Cu2FeSiS4 [Pmn21] by r2SCAN shifted to the HSE06 gap → theoretical E_onset − E_g 0.10 eV, photon energy at which the direct absorption coefficient reaches 10 μm⁻¹ 2.85 eV, direct absorption coefficient at 589 nm 0.00 per μm, ideal solar cell efficiency for a 0.5 μm thick absorber with direct absorption only 9.7 %
KCd2Zn2As2P [R-3m] by r2SCAN shifted to the HSE06 gap → theoretical E_onset − E_g 0.06 eV, photon energy at which the direct absorption coefficient reaches 10 μm⁻¹ 2.05 eV, direct absorption coefficient at 589 nm 13 per μm, ideal solar cell efficiency for a 0.5 μm thick absorber with direct absorption only 27.4 %
MnSc2VO6 [P1] by r2SCAN+U shifted to the HSE06 gap → theoretical E_onset − E_g 0.11 eV, photon energy at which the direct absorption coefficient reaches 10 μm⁻¹ 2.59 eV, direct absorption coefficient at 589 nm 0.00 per μm, ideal solar cell efficiency for a 0.5 μm thick absorber with direct absorption only 10.8 %
KBeScSe3 [Cmcm] by r2SCAN shifted to the HSE06 gap → theoretical E_onset − E_g 0.10 eV, photon energy at which the direct absorption coefficient reaches 10 μm⁻¹ 3.10 eV, direct absorption coefficient at 589 nm 0.00 per μm, ideal solar cell efficiency for a 0.5 μm thick absorber with direct absorption only 9.9 %